1. H interstitial in amorphous In-Ge-O (In:Ge = 5:1), E<sub>F</sub> = E<sub>CBM</sub>, μ = ½E(H<sub>2</sub>): DD-PBE0 (remark: a learned potential made the glass; not checked against measurements) standard deviation over samples of the formation energy at the most stable site (charge +1) 0.27 eV, standard deviation over samples of the formation energy at the most stable site (charge -1, counting only the hydride at -1) 0.18 eV